{"formula": "NiNb4Si", "sg": "P4/mcc", "case": "r2SCAN-optimized geometry", "xc": "HSE06 + Boltzmann transport with a constant mean free path", "remark": "the same calculation in r2SCAN missed its lab check; so anisotropic that a polycrystal's value can lie far from the mean", "single-band carrier concentration at 295 K from the absolute value of the mean RH [×10²² cm⁻³]": 1.56, "μ_Hall/ℓ (T = 295 K, MFP ℓ in nm) [cm²/Vs]": 1.99}
{"formula": "polar orthorhombic (Pca21) ZrO2 with uncompensated vacancies on 1.56% of the O sites", "case": "(111) film at -2% biaxial strain, Zr32O63 cell, single domain, axis 1 the long one and 3 along the polarization as counted from fluorite", "xc": "LDA", "remark": "not checked against measurements", "C11 [GPa]": 436, "C22 [GPa]": 395, "C33 [GPa]": 335, "C23 [GPa]": 132, "C13 [GPa]": 144, "C12 [GPa]": 196}